{"compound": "CH2C(C)CC* on Ru(0001)", "method": "r2SCAN+rVV10//rev-vdW-DF2", "remark": "the same calculation in rev-vdW-DF2 missed its lab check", "E_f (vs. CH4(g), H2(g)) [eV]": 6.28}
{"compound": "N on O's site in amorphous InGaZnO4 of low density (5.53 g/cm³)", "system": "at an O site originally bonded to Zn at 1.96 Å, In at 2.05 Å, In at 2.07 Å, Fermi level at the conduction band minimum, against ½N2 and ½O2", "method": "HSE06 (relaxed in HSE06)", "remark": "a learned potential made the glass; not checked against measurements, and a related check on crystals missed; one site in one model", "defect formation energy, q = 0 [eV]": 4.36, "defect formation energy, q = -1 [eV]": 3.75}
{"compound": "CHCHCH adsorbed on Si-terminated tetragonal MoSi2(112)", "method": "RPBE//rev-vdW-DF2", "remark": "the same calculation in rev-vdW-DF2 missed its lab check", "E_f (vs. CH4(g), H2(g)) [eV]": 4.06}
{"compound": "Rh(C2H5)F5* on Rh(111)", "method": "optB88-vdW//rev-vdW-DF2", "remark": "the same calculation in rev-vdW-DF2 missed its lab check; some starts fell apart, so it may be short-lived", "ΔEf [Rh(s), CH4(g), HF(g), H2(g) reference] [eV]": 2.67}
{"compound": "Mo(CH3)* on Mo(110)", "method": "r2SCAN+rVV10//rev-vdW-DF2", "remark": "the same calculation in rev-vdW-DF2 missed its lab check", "formation energy w.r.t. Mo(s) + CH4(g) + H2(g) [eV]": 1.40}
{"compound": "Ir(CH2CHCH2)(CO)* on Ir(111)", "method": "r2SCAN+rVV10//rev-vdW-DF2", "remark": "the same calculation in rev-vdW-DF2 missed its lab check", "ΔEf [Ir(s), CH4(g), H2O(g), H2(g) reference] [eV]": 3.89}
{"compound": "SiH adsorbed on the silicon-terminated (021) face of the C49 polymorph of TiSi2 (a axis shortest, b axis longest)", "method": "rev-vdW-DF2", "remark": "this method missed its lab check", "E_f (vs. SiH4(g), H2(g)) [eV]": -0.66}